Calculated properties

According to DFT (LDA), substitutional indium on the zinc site (In(Zn)) (site 3 of 7) in triclinic MgZn7S7Te [P1, no. 1] (1 out of 14) (remark: doubtful: it includes the strain energy of another functional's geometry) has a substitution energy of 1.49 eV.
According to DFT-PBEsol, Mn substituting for Ir in V6IrNi [Pm-3] (1 in 4) has a substitution energy of 1.15 eV.
According to DFT-PBEsol, Sc substituting for Pb in β-PbO2 [P42/mnm] (1 in 8) (remark: doubtful) has a substitution energy of -4.97 eV.
At the DFT-PBEsol level, substitutional magnesium on the silver site (Mg(Ag)) in tetragonal CaAgZnSi2 [I-4m2, no. 119] (1 out of 5) shows a substitution energy of 0.21 eV.
According to r²SCAN+rVV10, substitutional aluminum on the tantalum site (Al(Ta)) in M-type lutetium tantalate [C2/c, no. 15] (1 out of 4) has a substitution energy of 5.52 eV.
At the DFT-r2SCAN level, substitutional platinum on the palladium site (Pt(Pd)) in orthorhombic LaPdCuSn2 [Cmme, no. 67] (1 out of 6) shows a substitution energy of -0.36 eV.
At the DFT-PBEsol level, substitutional nickel on the cobalt site (Ni(Co)) (13-fold site) in tetragonal Ti3Co2 [P4/mmm, no. 123] (1 out of 16) shows a substitution energy of 0.07 eV.
At the PET-MAD-S 1.6 (machine-learned potential) level, Bi substituting for Nb (site 3 of 3) in BaNb7O9 [P4/mmm] (1 in 14) shows a substitution energy of 4.92 eV.
According to optB88-vdW, substitutional lead on the nickel site (Pb(Ni)) in tetragonal ZrNi2Si2 [I4/mmm, no. 139] (1 out of 10) (remark: doubtful: it includes the strain energy of another functional's geometry) has a substitution energy of 4.83 eV.
According to DFT-HSE06, Ni substituting for Pt in MgTiIrPt [I-4m2] (1 in 8) has a substitution energy of 1.47 eV.
At the PET-OMat-S+D3(BJ) (machine-learned potential) level, substitutional mercury on the antimony site (Hg(Sb)) (3-fold site) in stibnite (antimony trisulfide) (1 out of 16) shows a substitution energy of 1.01 eV.
At the PET-OMat-S (machine-learned potential) level, Au substituting for Ni (next to 11 Ni and 1 Ta) in TaNi8 [I4/mmm] (1 in 24) shows a substitution energy of 0.42 eV.
According to r²SCAN+SOC, substitutional hafnium on the zirconium site (Hf(Zr)) in rhombohedral Zr2ZnGa3 [R-3m, no. 166] (1 out of 8) has a substitution energy of 0.38 eV.
According to DFT-r2SCAN, Sb substituting for As in IrAsTe [P213] (1 in 8) has a substitution energy of 0.37 eV.
According to DFT-PBEsol, substitutional germanium on the tin site (Ge(Sn)) in hexagonal Cu3Sn [P63/mmc, no. 194] (1 out of 6) has a substitution energy of 0.10 eV.
At the PET-MAD-S 1.6 (machine-learned potential) level, substitutional selenium on the carbon site (Se(C)) in B1 niobium carbide (1 out of 16) shows a substitution energy of 1.80 eV.
At the SOGGA11 level, Ga substituting for Hg in Mg3HgTe4 [P-43m] (1 in 4) shows a substitution energy of 0.84 eV.
At the DFT (LDA) level, substitutional antimony on the bismuth site (Sb(Bi)) (site 2 of 4) in monoclinic GeBi4S7 [Cm, no. 8] (1 out of 12) (remark: doubtful: it includes the strain energy of another functional's geometry) shows a substitution energy of 0.32 eV.
At the DFT-r2SCAN level, substitutional ruthenium on the titanium site (Ru(Ti)) in tetragonal strontium titanate (1 out of 8) shows a substitution energy of 7.02 eV.
According to LAK, B substituting for C in Sn2Ge3C [P3m1] (1 in 4) (remark: doubtful: it includes the strain energy of another functional's geometry) has a substitution energy of -1.22 eV.
At the MACE-MPA-0 (machine-learned potential) level, substitutional phosphorus on the selenium site (P(Se)) in monoclinic Rb2Cd2OSe2 [C2/m, no. 12] (1 out of 8) shows a substitution energy of 1.88 eV.
According to PET-OMat-S (machine-learned potential), substitutional lead on the tin site (Pb(Sn)) (site 1 of 2) in tetragonal MoPd12Sn3 [P4/mmm, no. 123] (1 out of 6) has a substitution energy of 0.96 eV.
According to DFT-HSE06, substitutional oxygen on the sulfur site (O(S)) in a sheet of Mo2SSe2Te (1 out of 6) (remark: doubtful: it includes the strain energy of another functional's geometry) has a substitution energy of -0.99 eV.
According to PET-MAD-S 1.6 (machine-learned potential), substitutional sulfur on the phosphorus site (S(P)) (site 2 of 6) in monoclinic GaB2P3 [Cm, no. 8] (1 out of 12) has a substitution energy of 0.39 eV.